When the (1 0 0) face of orthorhombic RuWO4 (#65) (d_slab = 6.8 Å) is calculated with DFT (PBEsol), the E_vac − E_F is 5.69 eV. When the (1 0 0) face of tetragonal BiZrY (#139) (d_slab = 4.3 Å) is calculated with mBEEF, the E_vac − E_F is 3.63 eV. When the (1 1 0) face of tetragonal GaIr4Sc5 (#123) (d_slab = 9.1 Å) is calculated with hybrid DFT (HSE06) (remark: doubtful: the k-mesh, or the interpolation on it, may be too coarse), the E_vac − E_F is 4.13 eV. We ran hybrid DFT (HSE06) on the (001) surface of Cr (Pm-3n) (8.4 Å film) and found that its E_vac − E_F is 5.03 eV. In experiments on Cr (Im-3m), the work function is 4.5 eV (in vacuum). When the (11-20) face of rhombohedral Au2GeSb (#166) (d_slab = 5.9 Å) is calculated with SCAN+rVV10, the E_vac − E_F is 4.87 eV. We ran DFT (PBEsol) on the (11-20) face of hexagonal SnV4C2Se (#187) (d_slab = 4.6 Å) and found that its E_vac − E_F is 4.21 eV. When the (110) surface of HfZr4C5 (I4/mmm) (7.0 Å film) is calculated with HISS, the E_vac − E_F is 3.81 eV. When the (1 1 0) face of tetragonal MoTiN (#109) (d_slab = 5.9 Å) is calculated with DFT (r2SCAN), the E_vac − E_F is 3.49 eV. When the (1 0 0) face of tetragonal AlPdMg4 (#97) (d_slab = 16.8 Å) is calculated with r2SCAN+rVV10, the E_vac − E_F is 3.62 eV. When the (1 0 0) face of orthorhombic MoHfO4 (#65) (d_slab = 6.7 Å) is calculated with r2SCAN+rVV10, the E_vac − E_F is 5.08 eV. We ran rev-vdW-DF2 on the (1 0 0) face of tetragonal Ga4P3Sb (#121) (d_slab = 8.4 Å) (remark: doubtful: the cells may differ in a second way, such as a distortion that only some of them made, so their differences needn't come from the stated change) and found that its E_vac − E_F is 4.86 eV. We ran DFT (PBEsol) on the (0 0 1) face of tetragonal IrSc2O6 (#136) (d_slab = 14.0 Å) and found that its E_vac − E_F is 3.84 eV. When the (0 1 0) face of orthorhombic ZnRh2Y2 (#71) (d_slab = 11.6 Å) is calculated with OFR2, the E_vac − E_F is 3.45 eV. We ran r2SCAN+D3(BJ)-ATM on the (100) surface of CaCuAl (Pnma) (10.5 Å film) and found that its E_vac − E_F is 3.92 eV. When the (10-11) surface of FeRh4Si2 (R-3m) (6.9 Å film) is calculated with hybrid DFT (HSE06), the E_vac − E_F is 4.37 eV. When the (0 0 1) face of tetragonal NiPt2 (#141) (d_slab = 11.4 Å) is calculated with vdW-DF-C09, the E_vac − E_F is 5.38 eV.